Calculated properties

| Compound | Space group | Method | Remark | Energy of formation [eV per atom] |
|---|---|---|---|---|
| Cu2MnZrS4 | Fmm2 | SevenNet-0+D3(BJ) (machine-learned potential) | - | -0.76 |
| intermetallic Fe6GaCd | P4/mmm, tetragonal | PBEsol | - | 0.09 |
| H7Na3Si | P4/mbm, tetragonal | PBEsol | - | -0.13 |
| intermetallic Co2Ag3Ni3 | Amm2, orthorhombic | PBEsol | - | 0.23 |
| intermetallic ZrOsCoGa | F-43m, cubic | PET-OMat-S (machine-learned potential) | - | -0.35 |
| Sr2Pd3CuBi4 | P-4m2 | mBEEF | - | -0.64 |
| Hg3Zn5S6Se2 | P3m1 | PBEsol | - | -0.52 |
| Sn4AtI7 | Cm | SCAN+rVV10 | doubtful: it includes the strain energy of another functional's geometry | -0.70 |
| CaO5Te2 | C2/c, monoclinic | MACE-MPA-0+D3(BJ) (machine-learned potential) | - | -1.86 |
| OSSr | Imm2, orthorhombic | MS1 | - | -1.88 |
| intermetallic FeCo4Ga5 | P4/mmm, tetragonal | PBEsol | - | -0.31 |
| Al3As4In3P2 | P3m1, trigonal | vdW-DF3-opt1 | doubtful: it includes the strain energy of another functional's geometry | -0.34 |
| NiO6SeSr2 | I4/m, tetragonal | r²SCAN | not the ground state | -1.93 |
| intermetallic Ba4RhAu | C2/m, monoclinic | PBEsol | - | -0.34 |
| manganese orthotellurate | R-3, rhombohedral | r²SCAN+rVV10 | - | -1.79 |
| MgBi2Te4 | R-3m | PET-MAD-S 1.6+D3(BJ) (machine-learned potential) | - | -0.50 |
| hafnium vanadium oxide Hf3V2O10 | R-3m, rhombohedral | r²SCAN | - | -3.20 |
| lanthanum zinc aluminum silicide LaZnAl2Si | I4mm, tetragonal | r²SCAN | - | -0.48 |
| Sc2PdAg | Fm-3m | PET-OMat-S (machine-learned potential) | - | -0.58 |
| magnesium titanium nitride MgTi2N | C2/m, monoclinic | HSE06 | doubtful: it includes the strain energy of another functional's geometry | -0.99 |
| C12H16CdN2Te8 | C2/m, monoclinic | r²SCAN+D3(BJ)-ATM | - | 0.19 |
| Ag2S8TiY2Zr | C2/m, monoclinic | HSE06 | - | -1.55 |
| Cl3F3SiSn | C2/m, monoclinic | rVV10 | - | -1.71 |
| ytterbium palladium boride YbPd3B2 | P6/mmm, hexagonal | PET-OMat-S (machine-learned potential) | - | -0.39 |
| intermetallic RhCo2 | Fd-3m, cubic | BEEF-vdW | - | 0.03 |
| intermetallic Au5Li4 | I4/mmm, tetragonal | LAK | doubtful: it includes the strain energy of another functional's geometry | -0.36 |
| LiGaS2 | Amm2 | SOGGA | - | -0.88 |
| C10H4P2S2 | P2_1/c, monoclinic | HSE06+D3(BJ) | doubtful: it includes the strain energy of another functional's geometry | 0.35 |
| AgGe2As3 | Imm2 | mBEEF | doubtful: it includes the strain energy of another functional's geometry | -0.01 |
| intermetallic Y2Sn | P4/nmm, tetragonal | LDA | - | -0.67 |
| lanthanum copper tin sulfide La3CuSnS7 | P6_3, hexagonal | r²SCAN | - | -1.82 |
| Mg4GaSn5 | P4/mmm | PBEsol | - | -0.13 |